Computed values

formula & space group & functional & onset of opposite-spin states below the top of the valence band [eV] & conduction band edge splitting ΔE$_{c}$ between spin channels [eV] \\
\hline
K$_{2}$VI$_{4}$Br$_{2}$ & C2/m & r2SCAN+U+rVV10 & 0.01 & 1.05 \\
CoC$_{8}$O$_{4}$F$_{4}$·4H$_{2}$O & P$\bar{1}$ & r2SCAN+U+rVV10 & 0.14 & 0.00 \\
K$_{3}$Ca$_{2}$NpO$_{6}$ & C2/m & r2SCAN+U & 1.55 & 0.54 \\
Li6Zr6HCl18 & P1 & r2SCAN & 0.05 & 0.62 \\
InCr(BO$_{3}$)$_{2}$ & R$\bar{3}$ & r2SCAN+U & 0.81 & 0.48 \\
CaTi2O(PO4)2 & Pnma & r2SCAN+U & 3.19 & 0.61 \\
TlIn2UI6 & R3 & r2SCAN+U & 0.55 & 0.38 \\
EuLuCuS$_{3}$ & Cmcm & r2SCAN & 1.31 & 0.01 \\
KBaUBr$_{6}$ & P$\bar{3}$1c & r2SCAN+U & 2.42 & 0.34 \\
Mn$_{3}$TiO$_{8}$ & P6$_{3}$mc & r2SCAN+U & 0.35 & 0.36 \\
CaMgVF$_{6}$ & P$\bar{3}$1c & r2SCAN+U & 5.09 & 0.26 \\
Rb2Pu3O8(SeO3)2 & P-1 & r2SCAN+U & 0.27 & 0.47 \\
Na$_{3}$Ni$_{3}$IO$_{8}$ & R$\bar{3}$m & r2SCAN+U & 0.46 & 0.10 \\
Ba$_{7}$Nb(BO$_{3}$)$_{6}$ & R$\bar{3}$ & r2SCAN & 2.62 & 0.39 \\
Li$_{2}$USnSe$_{4}$ & P2/m & r2SCAN & 0.00 & 0.89 \\
CsEuTe$_{3}$O$_{8}$ & P$\bar{1}$ & r2SCAN & 0.17 & 3.51 \\
BiCm$_{3}$Sn$_{4}$O$_{14}$ & R$\bar{3}$m & r2SCAN & 0.14 & 0.05 \\
CeGdAl$_{2}$O$_{6}$ & Imm2 & r2SCAN+U & 2.57 & 0.16 \\
C$_{10}$H$_{24}$CuN$_{4}$O$_{14}$ & P$\bar{1}$ & r2SCAN+rVV10 & 0.45 & 1.11 \\
C$_{4}$H$_{8}$O$_{8}$V & Aea2 & r2SCAN+U+rVV10 & 1.60 & 0.71 \\
AgCuNi$_{2}$F$_{8}$ & Cmmm & r2SCAN+U & 0.30 & 3.81 \\
LaBi$_{3}$Mn$_{4}$O$_{12}$ & Pm & r2SCAN+U & 0.84 & 2.07 \\
Ba$_{2}$CuZnCr$_{2}$F$_{14}$ & C2/c & r2SCAN+U & 1.45 & 2.50 \\
NbV$_{5}$(PO$_{4}$)$_{6}$ & P1 & r2SCAN+U & 0.41 & 0.03 \\
Sr2MnF6 & P42/mnm & r2SCAN+U & 2.87 & 0.27 \\
C$_{16}$H$_{38}$Cl$_{2}$CuN$_{6}$O$_{8}$ & P$\bar{1}$ & r2SCAN+rVV10 & 0.88 & 3.03 \\
Na$_{2}$U(PO$_{4}$)$_{2}$ & P$\bar{3}$ & r2SCAN+U & 1.62 & 0.80 \\
Mg30NiNbO32 & P4/mmm & r2SCAN+U & 3.61 & 0.74 \\
RbLiNbF$_{6}$ & P$\bar{3}$1c & r2SCAN & 5.51 & 0.45 \\
Li$_{2}$Hg$_{2}$IrO$_{6}$ & C2/m & r2SCAN & 0.57 & 0.30 \\
NaPbMnCl$_{6}$ & C2 & r2SCAN+U+rVV10 & 0.18 & 2.67 \\
CsWH$_{2}$F$_{8}$ & P$\bar{1}$ & r2SCAN+U & 3.50 & 0.52 \\